Simulation summary

According to PBEsol+U, BaNiF4 (space group Cmc21) has a net spin moment of 0.33 μ_B/atom.
According to r²SCAN, the CrIr$_{3}$(111) surface (space group No. 221) (film thickness 6.5 Å) (remark: doubtful) has a spin polarization near E$_{F}$ of 22.01 %.
At the r2SCAN+rVV10 level, a neutral tellurium-on-sulfur antisite (Te$_{\mathrm{S}}$) in Cd$_{3}$ZnSTe$_{3}$ (space group No. 38) (cell size N$_{atoms}$ = 32) shows a calculated widest band gap in the vicinity of the Fermi level of 0.594 eV and a calculated gap between the highest occupied and lowest unoccupied levels of 0.594 eV.
At the MS-PBEl level, a zinc dopant on a copper site (Zn$_{\mathrm{Cu}}$) in TiCuAl (space group No. 107) (1/9 substitution) (remark: doubtful: it includes the strain energy of another functional's geometry) shows a substitutional energy of 0.13 eV.
According to r²SCAN, the Ni$_{2}$CuIn$_{2}$(11$\bar{2}$0) surface (space group No. 156) (film thickness 8.4 Å) has a mean NN distance of 2.491 Å, a film thickness (nucleus to nucleus) of 6.989 Å and a shortest interatomic distance of 2.440 Å.
At the HSE12 level, the HgZn$_{4}$S$_{3}$Te$_{2}$(11$\bar{2}$0) surface (space group No. 160) (film thickness 8.1 Å) shows a calculated band gap of 2.63 eV.
According to SCAN+rVV10, a neutral Fe vacancy in Y3Fe2B2N3 (space group I4/mmm) (50-atom cell, from the pure elements) (remark: doubtful: it includes the strain energy of another functional's geometry) has a ΔE$_{f}$ of 2.61 eV.
At the vdW-DF-cx level, Ge$_{2}$SbTe$_{2}$Se (space group No. 6) shows an electronic DOS in a window of about ±0.4 eV centered on the Fermi energy of 0.238 states/eV per atom.
According to r2SCAN+D3(BJ), a gallium dopant on a silicon site (Ga$_{\mathrm{Si}}$) in V$_{2}$Si$_{2}$O$_{7}$ (space group No. 12) (1/6 substitution) has a total spin magnetic moment of the cell of 11 μB and a largest on-site spin moment of 1.551 μB.
According to GGA-PBEsol, rutile VO2 (space group P42/mnm) has an electronic DOS in a window of about ±0.4 eV centered on the Fermi energy of 0.548 states/eV per atom, a spin polarization near E$_{F}$ of 69.06 % and a largest on-site spin moment of 1.015 μB.
According to HISS, the (010) surface of Li2S (space group Pnma) (7.5 Å film) has an electron affinity (EA) of 1.39 eV.
According to WC, Ag4SbAs3Se4 (space group Pm) (remark: doubtful: it includes the strain energy of another functional's geometry) has a ΔE$_{f}$ of -0.01 eV per atom.